Within r2SCAN meta-GGA, In on Si's site at the 90° Shockley partial in elemental silicon in Fd-3m (Burgers vector 1/6⟨112⟩, line along ⟨110⟩, glide plane (111), core structure: glide set, with the double-period reconstruction, one defect per 15.4 Å of line) (remark: not checked against measurements) is found to have a transition level above the bulk valence band (0/-1, in the bulk) of 0.07 eV.
Within r2SCAN meta-GGA, interstitial Ni at the C core of the basal 30° Shockley partial in carborundum in P63mc (4H polytype, Burgers vector 1/3⟨1-100⟩, line along ⟨11-20⟩, glide plane (0001), core structure: glide set, with its core atoms paired along the line, one defect per 12.3 Å of line) (remark: not checked against measurements) is found to have a transition level above the bulk valence band (0/-1, at the core) of 1.78 eV and a transition level above the bulk valence band (+1/0, in the bulk) of 0.23 eV.